## Cl2 adsorbed on the clean p(2×2) Si0.5Ge0.5(100) surface with buckled dimers, coverage 0.82 per nm², reacted: split into 2 × Cl (on Si), 1 Cl-Cl bond opened
r2SCAN+rVV10 results
remark: one random arrangement of the alloy
nonlocal dispersion component of E_ads: -0.17 eV